Calculated properties

wurtzite GaN (space group P63mc), Ca on Ga's site next to P on N's site, charge 0, spin 1/2, about C3v symmetry, nucleus: Ga with 4 N at 1.91 to 2.01 Å, 5.11 Å from the atom with the most spin, mean of 3 alike by DD-PBE0 on HSE06 geometries (remark: the isotropic part lacks core polarization) → isotropic ⁶⁹Ga hyperfine coupling a -4.60 MHz, axial ⁶⁹Ga hyperfine coupling b (A∥ = a + 2b) 0.85 MHz
beta-Ga$_{2}$O$_{3}$, $\mathrm{Mg_{Ga}}$–$\mathrm{Mg_{Ga}}$ pair, charge 0, spin 1, on the Ga site with 4 O at a mean 1.84 Å and the Ga site with 6 O at a mean 2.00 Å, about C1 symmetry, nucleus: Ga with 4 O at 1.82 to 1.88 Å, 1.88 Å from the atom with the most spin by r2SCAN on HSE06 geometries (remark: the isotropic part lacks core polarization; in a test radical the isotropic part was over 25% off the all-electron value) → isotropic ⁶⁹Ga hyperfine coupling a -38.8 MHz, axial ⁶⁹Ga hyperfine coupling b (A∥ = a + 2b) -0.68 MHz